Computed values

A freestanding 1.12-nm-thick (111)-oriented thin film of ruthenium aluminide (space group No. 221) (13-atomic-layer slab, Al termination on both surfaces, ordered N overlayer adsorbed on the upper one at a coverage of 6.5 atoms/nm², 300 K, current ∥ [10-1]) was studied in PBEsol on rescaled r2SCAN geometries (remark: not checked against measurements), where its width-normalised ballistic conductance for a chemical potential shift of -0.2 eV equals 10.7 G₀/nm, its width-normalised ballistic conductance for a chemical potential shift of -0.1 eV equals 9.28 G₀/nm, its width-normalised ballistic conductance for a chemical potential shift of +0.1 eV equals 7.81 G₀/nm and its width-normalised ballistic conductance for a chemical potential shift of +0.2 eV equals 6.30 G₀/nm.
A free-standing 1.14 nm thick (110) film of Cu (space group Fm-3m) (9 atomic layers, 300 K, current along [001]) was studied in r2SCAN meta-GGA (remark: not checked against measurements), where its ballistic conductance divided by width (G_b/W) equals 14.1 G₀/nm, its ballistic conductance per unit cross-sectional area equals 0.963 ×10¹⁵ S/m², its bulk-normalized ballistic conductance per area equals 0.870 and its fraction of bulk conductivity at the same constant scattering time equals 0.786.
Within RPBE on rescaled r2SCAN geometries, a free-standing 1.89 nm thick (110) film of RhAl (space group Pm-3m) (9 atomic layers, 300 K, current along [1-10]) (remark: not checked against measurements) is found to have a width-normalised ballistic conductance for a chemical potential shift of -0.2 eV of 8.60 G₀/nm, a width-normalised ballistic conductance for a chemical potential shift of -0.1 eV of 8.16 G₀/nm, a width-normalised ballistic conductance for a chemical potential shift of +0.1 eV of 9.33 G₀/nm and a width-normalised ballistic conductance for a chemical potential shift of +0.2 eV of 11.2 G₀/nm.
Within r2SCAN meta-GGA, a freestanding 1.1-nm-thick (100)-oriented thin film of molybdenum (space group No. 229) (7 atomic planes, ordered array of 10.1 Cl adatoms per nm² on the upper surface, at 300 K, current flow in the [001] direction) (remark: not checked against measurements; its moments are unsure; the adsorbed atoms are so close that they probably repel and overlap; a lower magnetic state may have been missed) is found to have a ballistic conductance divided by width (G_b/W) of 12.5 G₀/nm, a ballistic conductance per unit cross-sectional area of 0.878 ×10¹⁵ S/m², a bulk-normalized ballistic conductance per area of 0.713 and a fraction of bulk conductivity at the same constant scattering time of 0.407.
A freestanding 0.41-nm-thick (100)-oriented thin film of gold (space group No. 225) (2 monolayers, 300 K, transport along [001]) was studied in PBEsol on rescaled r2SCAN geometries (remark: not checked against measurements), where its ballistic conductance divided by width (G_b/W) equals 5.51 G₀/nm, its ballistic conductance per unit cross-sectional area equals 1.05 ×10¹⁵ S/m², its bulk-normalized ballistic conductance per area equals 1.18 and its fraction of bulk conductivity at the same constant scattering time equals 1.14.
A freestanding 2.94-nm-thick (111)-oriented thin film of platinum (space group No. 225) (13 monolayers, 300 K, transport along [1-21]) was studied in PBEsol + non-self-consistent spin-orbit coupling (remark: not checked against measurements), where its width-normalised ballistic conductance for a chemical potential shift of -0.2 eV equals 60.3 G₀/nm, its width-normalised ballistic conductance for a chemical potential shift of -0.1 eV equals 62.4 G₀/nm, its width-normalised ballistic conductance for a chemical potential shift of +0.1 eV equals 49.0 G₀/nm and its width-normalised ballistic conductance for a chemical potential shift of +0.2 eV equals 44.4 G₀/nm.
Within r2SCAN meta-GGA, a free-standing 0.99 nm thick (110) film of CuAl2 (space group I4/mcm) (9 atomic layers, both faces Al-terminated and cut 1.35 Å above the next Al layer, 300 K, current along [001]) (remark: not checked against measurements) is found to have a ballistic conductance divided by width (G_b/W) of 11.6 G₀/nm, a ballistic conductance per unit cross-sectional area of 0.912 ×10¹⁵ S/m², a bulk-normalized ballistic conductance per area of 0.818 and a fraction of bulk conductivity at the same constant scattering time of 0.615.
A freestanding 1.14-nm-thick (001)-oriented thin film of tantalum phosphide (space group No. 109) (asymmetric slab of 8 atomic layers, Ta-terminated top surface, 300 K, transport along the higher-conductivity in-plane <100> direction) was studied in r2SCAN meta-GGA (remark: not checked against measurements; magnetic here, unlike the bulk, perhaps spuriously; functionals differ widely on its moments), where its ballistic conductance divided by width (G_b/W) equals 4.87 G₀/nm, its ballistic conductance per unit cross-sectional area equals 0.331 ×10¹⁵ S/m², its bulk-normalized ballistic conductance per area equals 6.48, its fraction of bulk conductivity at the same constant scattering time equals 4.31 and its majority-spin fraction of the ballistic conductance equals 53 %.
A free-standing 1.29 nm thick (100) film of NiAl (space group Pm-3m) (9 atomic layers, both faces Al-terminated, with 6.1 H atoms/nm² adsorbed in an ordered layer on the top face, 300 K, current along [011]) was studied in PBEsol on rescaled r2SCAN geometries (remark: not checked against measurements), where its ballistic conductance divided by width (G_b/W) equals 14.9 G₀/nm, its ballistic conductance per unit cross-sectional area equals 0.894 ×10¹⁵ S/m², its bulk-normalized ballistic conductance per area equals 0.867, its fraction of bulk conductivity at the same constant scattering time equals 0.749 and its ballistic conductance normalised by that of the bare film for the same transport direction equals 0.921.
A freestanding 1.26-nm-thick (10-10)-oriented thin film of tungsten carbide (space group No. 187) (10-atomic-layer slab, asymmetrically terminated, topmost layer C, 300 K, J ∥ [1-210]) was studied in RPBE on rescaled r2SCAN geometries (remark: not checked against measurements; functionals differ widely on its moments), where its ballistic conductance divided by width (G_b/W) equals 12.1 G₀/nm, its ballistic conductance per unit cross-sectional area equals 0.737 ×10¹⁵ S/m², its bulk-normalized ballistic conductance per area equals 2.68, its fraction of bulk conductivity at the same constant scattering time equals 2.78 and its max(G_up, G_down)/G_total in the ballistic limit equals 51 %.
A freestanding 0.7-nm-thick (10-10)-oriented thin film of ruthenium (space group No. 194) ([1-210] transport at 300 K, ordered oxygen adlayer of 8.7 atoms per nm² on top of a slab of 6 atomic layers, each face cut at a plane of ruthenium 0.78 Å above the next plane) was studied in r2SCAN meta-GGA (remark: not checked against measurements; magnetic here, unlike the bulk, perhaps spuriously; functionals differ widely on its moments), where its ballistic conductance divided by width (G_b/W) equals 12.4 G₀/nm, its ballistic conductance per unit cross-sectional area equals 1.36 ×10¹⁵ S/m², its bulk-normalized ballistic conductance per area equals 0.934, its fraction of bulk conductivity at the same constant scattering time equals 0.630, its majority-spin fraction of the ballistic conductance equals 53 % and its ballistic conductance normalised by that of the bare film for the same transport direction equals 0.839.
Within RPBE on rescaled r2SCAN geometries, a freestanding 2.99-nm-thick (111)-oriented thin film of aluminum (space group No. 225) (13 monolayers, 300 K, transport along [1-21]) (remark: not checked against measurements) is found to have a width-normalised ballistic conductance for a chemical potential shift of -0.2 eV of 48.6 G₀/nm, a width-normalised ballistic conductance for a chemical potential shift of -0.1 eV of 46.3 G₀/nm, a width-normalised ballistic conductance for a chemical potential shift of +0.1 eV of 47.8 G₀/nm and a width-normalised ballistic conductance for a chemical potential shift of +0.2 eV of 49.9 G₀/nm.
A freestanding 0.84-nm-thick (100)-oriented thin film of platinum silicide (space group No. 62) (atomic layers: 12, termination: Si on Pt (both faces), unrelaxed first interlayer spacing: 0.96 Å, temperature: 300 K, current direction: [001]) was studied in PBEsol on rescaled r2SCAN geometries (remark: not checked against measurements), where its width-normalised ballistic conductance for a chemical potential shift of -0.2 eV equals 3.84 G₀/nm, its width-normalised ballistic conductance for a chemical potential shift of -0.1 eV equals 3.92 G₀/nm, its width-normalised ballistic conductance for a chemical potential shift of +0.1 eV equals 3.85 G₀/nm and its width-normalised ballistic conductance for a chemical potential shift of +0.2 eV equals 4.69 G₀/nm.
Within PBEsol + non-self-consistent spin-orbit coupling on rescaled r2SCAN geometries, a freestanding 1.78-nm-thick (11-20)-oriented thin film of molybdenum phosphide (space group No. 187) (11 monolayers, 300 K, transport along [1-100]) (remark: not checked against measurements; functionals differ widely on its moments) is found to have a ballistic conductance divided by width (G_b/W) of 8.24 G₀/nm, a ballistic conductance per unit cross-sectional area of 0.361 ×10¹⁵ S/m², a bulk-normalized ballistic conductance per area of 0.583 and a fraction of bulk conductivity at the same constant scattering time of 0.246.
Within PBEsol + non-self-consistent spin-orbit coupling on rescaled r2SCAN geometries, a freestanding 1.08-nm-thick (111)-oriented thin film of rhodium silicide (space group No. 198) ([1-21] transport at 300 K, 16 atomic planes, top and bottom surfaces differ, upper one terminated by Rh and cut 0.81 Å above the nearest underlying Si plane) (remark: not checked against measurements) is found to have a ballistic conductance divided by width (G_b/W) of 2.82 G₀/nm, a ballistic conductance per unit cross-sectional area of 0.202 ×10¹⁵ S/m², a bulk-normalized ballistic conductance per area of 2.03 and a fraction of bulk conductivity at the same constant scattering time of 0.956.
Within PBEsol + non-self-consistent spin-orbit coupling on rescaled r2SCAN geometries, a free-standing 0.48 nm thick (111) film of Ta (space group Im-3m) (5 atomic layers, 300 K, current along [10-1]) (remark: not checked against measurements; functionals differ widely on its moments) is found to have a width-normalised ballistic conductance for a chemical potential shift of -0.2 eV of 4.20 G₀/nm, a width-normalised ballistic conductance for a chemical potential shift of -0.1 eV of 3.89 G₀/nm, a width-normalised ballistic conductance for a chemical potential shift of +0.1 eV of 4.80 G₀/nm and a width-normalised ballistic conductance for a chemical potential shift of +0.2 eV of 4.88 G₀/nm.
A free-standing 0.38 nm thick (100) film of Rh (space group Fm-3m) (2 atomic layers, 300 K, current along [011]) was studied in RPBE on rescaled r2SCAN geometries (remark: not checked against measurements; functionals differ widely on its moments), where its ballistic conductance divided by width (G_b/W) equals 10.8 G₀/nm, its ballistic conductance per unit cross-sectional area equals 2.17 ×10¹⁵ S/m², its bulk-normalized ballistic conductance per area equals 0.960, its fraction of bulk conductivity at the same constant scattering time equals 0.647 and its majority-spin fraction of the ballistic conductance equals 42 %.
Within PBEsol + non-self-consistent spin-orbit coupling on rescaled r2SCAN geometries, a freestanding 0.78-nm-thick (001)-oriented thin film of tungsten disilicide (space group No. 139) (atomic layers: 6, termination: Si on W (both faces), unrelaxed first interlayer spacing: 1.29 Å, temperature: 300 K, current direction: [110]) (remark: not checked against measurements) is found to have a ballistic conductance divided by width (G_b/W) of 5.70 G₀/nm, a ballistic conductance per unit cross-sectional area of 0.567 ×10¹⁵ S/m², a bulk-normalized ballistic conductance per area of 4.30 and a fraction of bulk conductivity at the same constant scattering time of 2.61.
Within PBEsol on rescaled r2SCAN geometries, a freestanding 1.18-nm-thick (111)-oriented thin film of scandium trialuminide (space group No. 221) (5 atomic planes, ordered array of 3.5 F adatoms per nm² on the upper surface, at 300 K, current flow in the [1-21] direction) (remark: not checked against measurements) is found to have a ballistic conductance divided by width (G_b/W) of 4.53 G₀/nm, a ballistic conductance per unit cross-sectional area of 0.298 ×10¹⁵ S/m², a bulk-normalized ballistic conductance per area of 0.527, a fraction of bulk conductivity at the same constant scattering time of 0.209 and a ballistic conductance normalised by that of the bare film for the same transport direction of 0.855.
A freestanding 1.05-nm-thick (100)-oriented thin film of IrAl (space group No. 221) (thickness 7 atomic layers, two Al-terminated surfaces, T = 300 K, I ∥ [010]) was studied in RPBE on rescaled r2SCAN geometries (remark: not checked against measurements), where its ballistic conductance divided by width (G_b/W) equals 7.45 G₀/nm, its ballistic conductance per unit cross-sectional area equals 0.544 ×10¹⁵ S/m², its bulk-normalized ballistic conductance per area equals 1.58, its fraction of bulk conductivity at the same constant scattering time equals 1.09 and its majority-spin fraction of the ballistic conductance equals 64 %.
Within RPBE on rescaled PBEsol geometries, a freestanding 1-nm-thick (111)-oriented thin film of cobalt (space group No. 225) (5 monolayers, 300 K, transport along [10-1]) (remark: not checked against measurements; a lower magnetic state may have been missed) is found to have a width-normalised ballistic conductance for a chemical potential shift of -0.2 eV of 15.4 G₀/nm, a width-normalised ballistic conductance for a chemical potential shift of -0.1 eV of 15.1 G₀/nm, a width-normalised ballistic conductance for a chemical potential shift of +0.1 eV of 17.3 G₀/nm and a width-normalised ballistic conductance for a chemical potential shift of +0.2 eV of 16.6 G₀/nm.
A freestanding 1.23-nm-thick (111)-oriented thin film of cobalt disilicide (space group No. 225) (12-atomic-layer slab, both surfaces Si-terminated, unrelaxed spacing of 0.77 Å to the subsurface Co layer, ordered Cl adlayer (8.2 atoms/nm²) on the top surface, T = 300 K, transport along [10-1]) was studied in RPBE on rescaled r2SCAN geometries (remark: not checked against measurements), where its width-normalised ballistic conductance for a chemical potential shift of -0.2 eV equals 12.5 G₀/nm, its width-normalised ballistic conductance for a chemical potential shift of -0.1 eV equals 12.0 G₀/nm, its width-normalised ballistic conductance for a chemical potential shift of +0.1 eV equals 9.71 G₀/nm and its width-normalised ballistic conductance for a chemical potential shift of +0.2 eV equals 8.40 G₀/nm.
Within r2SCAN meta-GGA, a freestanding 1.09-nm-thick (110)-oriented thin film of iridium (space group No. 225) (8 atomic planes, ordered array of 9.5 F adatoms per nm² on the upper surface, at 300 K, current flow in the [1-10] direction) (remark: not checked against measurements; magnetic here, unlike the bulk, perhaps spuriously; functionals differ widely on its moments) is found to have a width-normalised ballistic conductance for a chemical potential shift of -0.2 eV of 18.1 G₀/nm, a width-normalised ballistic conductance for a chemical potential shift of -0.1 eV of 17.9 G₀/nm, a width-normalised ballistic conductance for a chemical potential shift of +0.1 eV of 18.8 G₀/nm and a width-normalised ballistic conductance for a chemical potential shift of +0.2 eV of 19.8 G₀/nm.
A freestanding 0.56-nm-thick (111)-oriented thin film of PtAl (space group No. 198) ([10-1] transport at 300 K, 8 atomic planes, top and bottom surfaces differ, upper one terminated by Pt and cut 0.87 Å above the nearest underlying Al plane) was studied in PBEsol on rescaled r2SCAN geometries (remark: not checked against measurements), where its ballistic conductance divided by width (G_b/W) equals 3.28 G₀/nm, its ballistic conductance per unit cross-sectional area equals 0.452 ×10¹⁵ S/m², its bulk-normalized ballistic conductance per area equals 2.23 and its fraction of bulk conductivity at the same constant scattering time equals 1.67.
Within RPBE on rescaled r2SCAN geometries, a free-standing 1.3 nm thick (0001) film of TaN (space group P-6m2) (9 atomic layers, both faces Ta-terminated, 300 K, current along [11-20]) (remark: not checked against measurements; functionals differ widely on its moments) is found to have a ballistic conductance divided by width (G_b/W) of 8.60 G₀/nm, a ballistic conductance per unit cross-sectional area of 0.508 ×10¹⁵ S/m², a bulk-normalized ballistic conductance per area of 12.3 and a fraction of bulk conductivity at the same constant scattering time of 10.7.
A free-standing 0.64 nm thick (001) film of TiSi2 (space group Fddd) (with a the shortest axis and c the longest, 3 atomic layers, with 5.1 N atoms/nm² adsorbed in an ordered layer on the top face, 300 K, current along [100]) was studied in RPBE on rescaled r2SCAN geometries (remark: not checked against measurements), where its width-normalised ballistic conductance for a chemical potential shift of -0.2 eV equals 3.91 G₀/nm, its width-normalised ballistic conductance for a chemical potential shift of -0.1 eV equals 3.73 G₀/nm, its width-normalised ballistic conductance for a chemical potential shift of +0.1 eV equals 3.93 G₀/nm and its width-normalised ballistic conductance for a chemical potential shift of +0.2 eV equals 4.86 G₀/nm.
Within RPBE on rescaled r2SCAN geometries, a free-standing 1.12 nm thick (112) film of TaAs (space group I41md) (10 atomic layers, unlike faces with the top one Ta-terminated, 300 K, current along [1-10]) (remark: not checked against measurements; functionals differ widely on its moments) is found to have a ballistic conductance divided by width (G_b/W) of 2.29 G₀/nm, a ballistic conductance per unit cross-sectional area of 0.156 ×10¹⁵ S/m², a bulk-normalized ballistic conductance per area of 3.59, a fraction of bulk conductivity at the same constant scattering time of 0.930 and a majority-spin fraction of the ballistic conductance of 53 %.
Within RPBE on rescaled r2SCAN geometries, a freestanding 1.13-nm-thick (110)-oriented thin film of molybdenum disilicide (space group No. 139) (5 atomic planes, ordered array of 5.6 O adatoms per nm² on the upper surface, at 300 K, current flow in the [1-10] direction) (remark: not checked against measurements) is found to have a ballistic conductance divided by width (G_b/W) of 4.07 G₀/nm, a ballistic conductance per unit cross-sectional area of 0.276 ×10¹⁵ S/m², a bulk-normalized ballistic conductance per area of 2.38, a fraction of bulk conductivity at the same constant scattering time of 1.42 and a ballistic conductance normalised by that of the bare film for the same transport direction of 0.719.
A free-standing 0.64 nm thick (100) film of TiN (space group Fm-3m) (3 atomic layers, with 5.6 Cl atoms/nm² adsorbed in an ordered layer on the top face, 300 K, current along [011]) was studied in PBEsol on rescaled r2SCAN geometries (remark: not checked against measurements), where its ballistic conductance divided by width (G_b/W) equals 7.28 G₀/nm, its ballistic conductance per unit cross-sectional area equals 0.894 ×10¹⁵ S/m², its bulk-normalized ballistic conductance per area equals 0.705, its fraction of bulk conductivity at the same constant scattering time equals 0.612 and its ballistic conductance normalised by that of the bare film for the same transport direction equals 0.748.
Within PBEsol on rescaled r2SCAN geometries, a freestanding 1.1-nm-thick (100)-oriented thin film of cobalt monosilicide (space group No. 198) (thickness: 20 atomic layers, both terminations: Co/Si, cut 0.87 Å above the next Co/Si layer, top-face adsorbate: H (ordered, 5.2 atoms/nm²), T: 300 K, current: in-plane <100> axis of higher conductance) (remark: not checked against measurements; functionals differ widely on its moments) is found to have a ballistic conductance divided by width (G_b/W) of 4.42 G₀/nm, a ballistic conductance per unit cross-sectional area of 0.312 ×10¹⁵ S/m², a bulk-normalized ballistic conductance per area of 4.13, a fraction of bulk conductivity at the same constant scattering time of 3.10, a majority-spin fraction of the ballistic conductance of 47 % and a ballistic conductance normalised by that of the bare film for the same transport direction of 0.880.
Within DFT (PBEsol), a freestanding 1.2-nm-thick (110)-oriented thin film of cobalt aluminide (space group No. 221) (6 atomic planes, ordered array of 8.9 O adatoms per nm² on the upper surface, at 300 K, current flow in the [1-10] direction) (remark: not checked against measurements) is found to have a ballistic conductance divided by width (G_b/W) of 4.54 G₀/nm, a ballistic conductance per unit cross-sectional area of 0.294 ×10¹⁵ S/m², a bulk-normalized ballistic conductance per area of 0.673, a fraction of bulk conductivity at the same constant scattering time of 0.352 and a ballistic conductance normalised by that of the bare film for the same transport direction of 0.694.
A freestanding 0.18-nm-thick (010)-oriented thin film of titanium monosilicide (space group No. 62) (thickness 1 ML, temperature 300 K, current direction [001]) was studied in r2SCAN meta-GGA (remark: not checked against measurements; partly reconstructed from the ideal cut; magnetic here, unlike the bulk, perhaps spuriously; functionals differ widely on its moments; gapped, so only thermal carriers conduct and the value is very unsure), where its ballistic conductance divided by width (G_b/W) equals 0.0924 G₀/nm, its ballistic conductance per unit cross-sectional area equals 0.0394 ×10¹⁵ S/m², its bulk-normalized ballistic conductance per area equals 0.170 and its fraction of bulk conductivity at the same constant scattering time equals 0.0978.